one Ag atom on free-standing monolayer h-BN with a six-atom hole (one ring) whose 6 rim atoms each carry one H by rev-vdW-DF2 on r2SCAN+rVV10 geometries (remark: the same calculation in r2SCAN+rVV10 missed its lab check) → adsorption energy at the most stable site, relative to the isolated atom (positive = bound) 0.22 eV, relative energy of the permeation transition state (reference: isolated atom) 0.64 eV, energy change from an adatom on the pristine sheet to the most stable site -0.05 eV, energy relative to an adatom on the pristine sheet at the transition state for passing through 0.81 eV
single Sn atom on freestanding pristine monolayer 1H-MoS2 by rev-vdW-DF2 on r2SCAN+rVV10 geometries (remark: the same calculation in r2SCAN+rVV10 missed its lab check) → adsorption energy at the most stable site, relative to the isolated atom (positive = bound) 1.21 eV, relative energy of the permeation transition state (reference: isolated atom) 4.99 eV